MgPdCuGa intermetallic in F-43m
functional: r2SCAN meta-GGA
ΔE_f: -0.42 eV per atom